## Br$_5$MoTl (space group P$\bar{1}$)
r²SCAN+U+rVV10 results
magnitude of m$_s$(Mo) with SOC: 1.65 μ_B
total spin moment M$_{spin}$ with spin–orbit coupling (SOC): 2.00 μB per formula unit

## AcCoSn$_2$ (space group Cmcm)
r2SCAN results
magnitude of m$_s$(Co) with SOC: 1.46 μ_B

## Ce$_3$HfK$_3$Se$_8$ (space group R$\bar{3}$m)
r²SCAN+rVV10 results
magnitude of m$_s$(Ce) with SOC: 1.00 μ_B
total spin moment M$_{spin}$ with spin–orbit coupling (SOC): 2.97 μB per formula unit

## Cl$_{12}$Pu$_7$Si (space group R$\bar{3}$)
r²SCAN+U results
magnitude of m$_s$(Si) with SOC: 0.17 μ_B
total spin moment M$_{spin}$ with spin–orbit coupling (SOC): 39.03 μB per formula unit

## Ba2ZnCoO2Te2 (space group P3m1)
r²SCAN+rVV10 results
magnitude of m$_s$(Co) with SOC: 2.12 μ_B

## F$_7$SiYb (space group P2$_1$)
r2SCAN results
magnitude of m$_s$(Yb) with SOC: 0.89 μ_B
total spin moment M$_{spin}$ with spin–orbit coupling (SOC): 0.91 μB per formula unit

## Br$_2$Fr$_2$MnO$_6$V$_2$ (space group Cmm2)
r²SCAN+U results
magnitude of m$_s$(Mn) with SOC: 4.06 μ_B

## Tl3ScPu3S8 (space group R-3m)
r²SCAN+rVV10 results
magnitude of m$_s$(Pu) with SOC: 4.30 μ_B

## C$_2$O$_6$PuRb (space group C2/c)
r2SCAN results
magnitude of m$_s$(Pu) with SOC: 4.30 μ_B

## Au$_2$Ti$_5$V (space group P$\bar{4}$m2)
r2SCAN results
magnitude of m$_s$(V) with SOC: 1.63 μ_B

## CaCu5-type Co$_5$Th
r2SCAN results
magnitude of m$_s$(Th) with SOC: 0.29 μ_B
total spin moment M$_{spin}$ with spin–orbit coupling (SOC): 7.08 μB per formula unit

## Ca$_2$O$_8$Ta$_2$V (space group C2/c)
r²SCAN+U results
magnitude of m$_s$(V) with SOC: 2.22 μ_B

## TaFe4Ru (space group F-43m)
r2SCAN results
magnitude of m$_s$(Ta) with SOC: 0.47 μ_B
magnitude of m$_s$(Fe) with SOC: 2.69 μ_B
magnitude of m$_s$(Ru) with SOC: 1.35 μ_B
total spin moment M$_{spin}$ with spin–orbit coupling (SOC): 11.01 μB per formula unit

## Cr$_5$KTe$_8$ (space group C2/m)
r²SCAN+rVV10 results
magnitude of m$_s$(Cr) with SOC: 3.20 μ_B
magnitude of m$_s$(Te) with SOC: 0.17 μ_B
total spin moment M$_{spin}$ with spin–orbit coupling (SOC): 15.17 μB per formula unit

## B$_2$K$_2$NpO$_6$ (space group R$\bar{3}$m)
r2SCAN results
magnitude of m$_s$(Np) with SOC: 2.48 μ_B

## Ba$_3$CuO$_9$Sb$_2$ (space group C2/m)
r2SCAN results
magnitude of m$_s$(Cu) with SOC: 0.68 μ_B